We ran DFT-r2SCAN on Cs2Rb2RuO4 (C2/m) and found that its computed energy gap is 0.56 eV. When Cs7Fe3O8 (P1) is calculated with r²SCAN+rVV10, the computed energy gap is 1.57 eV. When monoclinic BiNa₄KO₅ (C2/m) is calculated with DFT-HSE06, the computed energy gap is 2.33 eV. We ran r²SCAN+rVV10 on Na2PdP2 (Pbca) and found that its computed energy gap is 0.00 eV. When monoclinic AlFe₂Sc₄Si₃ (Cm) is calculated with DFT-r2SCAN, the computed energy gap is 0.00 eV. We ran DFT-r2SCAN on tetragonal Pt₄La₂Ge₃P (P4mm) and found that its computed energy gap is 0.00 eV. When rhombohedral Ca₃GeN₃ (R-3) is calculated with DFT-HSE06, the computed energy gap is 1.25 eV. When polarite (BiPbPd₂) is calculated with DFT-r2SCAN, the computed energy gap is 0.00 eV. We ran DFT-PBE on rhombohedral ordered CeSb₀.₅P₀.₅ (R-3m) and found that its computed energy gap is 0.00 eV. When barite-type barium selenate (start: r²SCAN) is calculated with GW (G₀W₀@r²SCAN), the computed energy gap is 7.48 eV. We ran DFT-r2SCAN on orthorhombic Li₂ZrF₆ (dilithium hexafluorozirconate) (Fddd) and found that its computed energy gap is 7.67 eV. When Ni2CuSb (Fm-3m) is calculated with DFT-r2SCAN, the computed energy gap is 0.00 eV.